Computed values

crystal; space group; case; theory; calculated lowest direct band-gap energy E_dir [eV]; E_strain [meV atom⁻¹]; average in-plane normal stress (+ tensile, − compressive) [GPa]
LiAgGa2S4; I-42m; -1.2% biaxial strain in the (001) plane; HSE06 hybrid DFT; 2.664; 1.745; -1.139